First-principles data

amorphous In-Ga-Zn oxide (In:Ga:Zn = 1:3:2), Ga atom (bonded to 5 O; 2.60 Å from the defect) at interstitial H (charge +1; as a hydroxyl; nearest metals Ga at 2.5 Å, Ga at 2.6 Å, In at 2.9 Å, In at 3.3 Å and Zn at 3.5 Å) / HSE06 on r2SCAN geometries (remark: such values missed their lab check; a learned potential made the glass) / ⁷¹Ga NMR quadrupolar coupling parameter C_Q: 17.0 MHz
a-InGaZnO (In:Ga:Zn = 1:2:1), Ga atom (bonded to 5 O; to 4 O without the defect; 3.29 Å from the defect) at interstitial H (charge -1; as a hydroxyl; nearest metals In at 2.6 Å, Ga at 2.6 Å, In at 2.6 Å, Ga at 2.9 Å and Ga at 3.3 Å) / HSE06 on r2SCAN geometries (remark: such values missed their lab check; a learned potential made the glass; metals trap two of the electrons, and in HSE06 such forms are almost never as stable as charge +1; includes a lasting rearrangement of the glass) / ⁷¹Ga NMR quadrupolar coupling parameter C_Q: -14.2 MHz
InGaZnO4 with an amorphous structure, Ga atom (bonded to 4 O; 3.72 Å from the defect) at interstitial H (charge -1; as H on metal; nearest metals Zn at 1.6 Å, Zn at 1.8 Å, In at 2.7 Å, In at 2.7 Å and Zn at 3.2 Å) / DFT (r2SCAN) (remark: such values missed their lab check; a learned potential made the glass; usually not the lowest form at this charge; includes a lasting rearrangement of the glass) / ⁷¹Ga NMR quadrupolar coupling parameter C_Q: -16.8 MHz / asymmetry ηQ of the quadrupole coupling tensor: 0.72
amorphous In-Ga-Zn oxide (In:Ga:Zn = 1:3:6), Ga atom (bonded to 4 O; 2.78 Å from the defect) at an O vacancy (charge +2; the missing O was bonded to 1 Ga and 2 Zn; nearest metals Zn at 1.9 Å, Ga at 2.4 Å, Zn at 2.5 Å, Ga at 2.8 Å and Zn at 3.6 Å) / HSE06 on r2SCAN geometries (remark: such values missed their lab check; a learned potential made the glass) / ⁷¹Ga NMR quadrupolar coupling parameter C_Q: 11.1 MHz